cubic ordered AlSb0.125As0.875 (space group F-43m, No. 216), substitutional Rh impurity at the Al site (RhAl), ordered alloy, 16e Wyckoff site, mixed As3Sb1 coordination shell, average bond length 2.49 Å by r²SCAN -> r_min(Rh–As), charge state q = +2 2.39 Å, rhodium displacement from the lattice site in the +2 charge state 0.08 Å, r_min(Rh–As), charge state q = +1 2.41 Å, rhodium displacement from the lattice site in the +1 charge state 0.10 Å, r_min(Rh–As), charge state q = -1 2.40 Å, rhodium displacement from the lattice site in the -1 charge state 0.24 Å
cubic ordered In0.75Al0.25As (space group P-43m, No. 215), substitutional Rh impurity at the In site (RhIn), atomically ordered alloy by r2SCAN+rVV10 -> r_min(Rh–As), charge state q = +2 2.38 Å, rhodium displacement from the lattice site in the +2 charge state 0.02 Å, r_min(Rh–As), charge state q = +1 2.40 Å, rhodium displacement from the lattice site in the +1 charge state 0.04 Å